Computed values

Ta2Mo2O11 (R-3m, No. 166) by r2SCAN+D4 -> minimum optical phonon frequency at q = 0 -16 cm-1, top of the phonon spectrum at Γ with the LO–TO correction applied 1060 cm-1
Zr4AlC2 (Cmcm, No. 63) by r2SCAN -> minimum optical phonon frequency at q = 0 80 cm-1, ω_max(Γ) without LO-TO splitting 555 cm-1
Sr23ZnNi24O72 (Cm, No. 8) by r2SCAN+U -> minimum optical phonon frequency at q = 0 58 cm-1, ω_max(Γ) without LO-TO splitting 693 cm-1
CoAl2O4 (Fd-3m, No. 227) by r2SCAN+U -> minimum optical phonon frequency at q = 0 205 cm-1
ZrW2O8 (P-3m1, No. 164) by r2SCAN+rVV10 (remark: relaxed again to a c axis 7% shorter than its try's) -> minimum optical phonon frequency at q = 0 35 cm-1
Sn3O4 (P21/c, No. 14) by r2SCAN+rVV10 -> minimum optical phonon frequency at q = 0 77 cm-1, top of the phonon spectrum at Γ with the LO–TO correction applied 722 cm-1, total (electronic + ionic) dielectric constant normal to the layers 10.65
Sc2Ti2O7 (Fd-3m) by r2SCAN -> minimum optical phonon frequency at q = 0 -122 cm-1, ω_max(Γ) without LO-TO splitting 836 cm-1
Ba3SnP3 (P21/c, No. 14) by r2SCAN+rVV10 -> minimum optical phonon frequency at q = 0 37 cm-1, top of the phonon spectrum at Γ with the LO–TO correction applied 339 cm-1